DFT results

Formula  System  Functional  Remark  Reverse reaction barrier with respect to separately adsorbed products [eV]
NbSi2(10-12) surface reaction SiH2Cl2* → SiHCl2* + H* (Si-terminated slab, 13.7 at./nm² of preadsorbed Si)  1.53 nm² surface supercell  optB88-vdW//rev-vdW-DF2  the same calculation in rev-vdW-DF2 missed its lab check on clean surfaces' barriers; the surface itself rearranges; the layer has a lower arrangement that the search missed  1.67